{"formula": "Fe3Co2Ni", "sg": "P4/mmm", "case": "+1% [001] uniaxial strain", "xc": "LDA", "lattice constant a [Å]": 2.797, "c-axis lattice parameter [Å]": 8.113, "mass per unit volume [g/cc]": 9.004, "⟨dNN⟩ [Å]": 2.390, "minimum distance from Fe to its nearest neighbors [Å]": 2.385, "distance from iron to the furthest atom in its first coordination sphere [Å]": 2.797}
{"formula": "Ti2Nb2CN3", "sg": "Pmmm", "case": "-1% biaxial strain parallel to (100)", "xc": "PBEsol", "lattice constant a [Å]": 3.075, "cell parameter along the b axis [Å]": 4.267, "c-axis lattice parameter [Å]": 6.073, "mass per unit volume [g/cc]": 6.993, "⟨dNN⟩ [Å]": 2.134, "minimum distance from Nb to its nearest neighbors [Å]": 2.133}
{"formula": "SnSSe", "sg": "Cm", "xc": "PBE+D3(BJ)", "lattice constant a [Å]": 24.54, "cell parameter along the b axis [Å]": 3.756, "c-axis lattice parameter [Å]": 6.496, "mass per unit volume [g/cc]": 5.285, "⟨dNN⟩ [Å]": 2.636, "β angle of the conventional unit cell [degrees]": 105.3}
{"formula": "LiVF4", "sg": "P21/c", "xc": "PBE+U", "lattice constant a [Å]": 5.610, "cell parameter along the b axis [Å]": 4.759, "c-axis lattice parameter [Å]": 5.687, "β angle of the conventional unit cell [degrees]": 113.8}
{"formula": "beta-cristobalite SiO2", "sg": "I-42d", "observed": "a = 5.07, c = 7.17 Å (β-cristobalite); SiO2 (hexagonal quartz-like): density = 2.65 g/cm³", "xc": "PBE", "lattice constant a [Å]": 5.042, "c-axis lattice parameter [Å]": 7.383, "mass per unit volume [g/cc]": 2.127, "⟨dNN⟩ [Å]": 1.626, "min. NN distance for Si [Å]": 1.626}
{"formula": "hexagonal close-packed nickel", "case": "-0.8% biaxial strain parallel to (11-20)", "observed": "unstrained Ni (Fm-3m): density = 8.8 g/cm³; unstrained Ni (α, hcp, P63/mmc): a = 2.495, c = 4.088 Å (298 K)", "xc": "PBEsol", "lattice constant a [Å]": 2.436, "c-axis lattice parameter [Å]": 3.982, "mass per unit volume [g/cc]": 9.450, "⟨dNN⟩ [Å]": 2.436, "minimum distance from Ni to its nearest neighbors [Å]": 2.436, "distance from nickel to the furthest atom in its first coordination sphere [Å]": 2.465}
{"formula": "Fe5Ni", "sg": "Cmmm", "case": "P = 7.5 GPa", "xc": "PBEsol", "lattice constant a [Å]": 2.818, "cell parameter along the b axis [Å]": 11.64, "c-axis lattice parameter [Å]": 3.894, "mass per unit volume [g/cc]": 8.789, "⟨dNN⟩ [Å]": 2.387, "average distance from the Fe site to its 14 nearest neighbors [Å]": 2.559}
{"formula": "ordered Hf0.5Zr0.5S2", "sg": "P-3m1", "case": "+1.5% biaxial strain parallel to (0001)", "xc": "PBE+D3(BJ)", "lattice constant a [Å]": 3.670, "c-axis lattice parameter [Å]": 11.40, "mass per unit volume [g/cc]": 4.969, "⟨dNN⟩ [Å]": 2.558, "minimum distance from Zr to its nearest neighbors [Å]": 2.564, "distance from zirconium to the furthest atom in its first coordination sphere [Å]": 2.564}
{"formula": "In8N5P3", "sg": "P3m1", "case": "+1.5% biaxial strain in the (0001) plane", "xc": "PBE", "lattice constant a [Å]": 3.853, "c-axis lattice parameter [Å]": 24.65, "mass per unit volume [g/cc]": 5.667, "⟨dNN⟩ [Å]": 2.288, "minimum distance from In to its nearest neighbors [Å]": 2.181, "distance from indium to the furthest atom in its first coordination sphere [Å]": 2.550}
{"formula": "CaRu2ZrO6", "sg": "R32", "case": "P = 5 GPa", "xc": "PBEsol", "lattice constant a [Å]": 5.588, "c-axis lattice parameter [Å]": 11.72, "mass per unit volume [g/cc]": 6.747, "⟨dNN⟩ [Å]": 2.020, "minimum distance from Ca to its nearest neighbors [Å]": 2.184, "distance from calcium to the furthest atom in its first coordination sphere [Å]": 2.184}
{"formula": "GeSi13", "sg": "R3m", "case": "-2% biaxial strain in the (0001) plane", "xc": "PBE", "lattice constant a [Å]": 3.803, "c-axis lattice parameter [Å]": 67.04, "mass per unit volume [g/cc]": 2.596, "⟨dNN⟩ [Å]": 2.344, "minimum distance from Si to its nearest neighbors [Å]": 2.340, "distance from silicon to the furthest atom in its first coordination sphere [Å]": 2.417}
{"formula": "ScIn3Al2N6", "sg": "P3m1", "case": "+3% uniaxial strain along [0001]", "xc": "PBEsol", "lattice constant a [Å]": 3.357, "c-axis lattice parameter [Å]": 16.92, "mass per unit volume [g/cc]": 5.306, "⟨dNN⟩ [Å]": 2.018, "minimum distance from In to its nearest neighbors [Å]": 2.115, "distance from indium to the furthest atom in its first coordination sphere [Å]": 2.221}
{"formula": "tetratantalum hafnium pentacarbide (HfTa4C5)", "sg": "Immm", "case": "+0.5% [001] uniaxial strain", "xc": "r2SCAN", "lattice constant a [Å]": 3.173, "cell parameter along the b axis [Å]": 4.499, "c-axis lattice parameter [Å]": 15.97, "mass per unit volume [g/cc]": 14.02, "⟨dNN⟩ [Å]": 2.238, "minimum distance from C to its nearest neighbors [Å]": 2.232}
{"formula": "Sc2InAlGaN5", "sg": "Cm", "case": "-1.5% biaxial strain parallel to (001)", "xc": "PBE", "lattice constant a [Å]": 10.12, "cell parameter along the b axis [Å]": 3.066, "c-axis lattice parameter [Å]": 7.768, "mass per unit volume [g/cc]": 5.699, "⟨dNN⟩ [Å]": 2.091, "minimum distance from Ga to its nearest neighbors [Å]": 2.048}
{"formula": "SrMn2As2O8", "sg": "R-3", "xc": "PBE+U", "lattice constant a [Å]": 5.198, "c-axis lattice parameter [Å]": 22.27}
{"formula": "hexagonal lanthanum bromide", "sg": "P63/m", "case": "-1.2% biaxial strain parallel to (0001)", "observed": "unstrained LaBr3 (P63/m): density = 5.057 g/cm³ (298 K); unstrained LaBr3 (Y(OH)3 type, P63/m): a = 7.97, c = 4.51 Å", "xc": "PBEsol", "lattice constant a [Å]": 7.826, "c-axis lattice parameter [Å]": 4.503, "mass per unit volume [g/cc]": 5.265, "⟨dNN⟩ [Å]": 3.072, "minimum distance from Br to its nearest neighbors [Å]": 3.072, "distance from bromine to the furthest atom in its first coordination sphere [Å]": 3.098}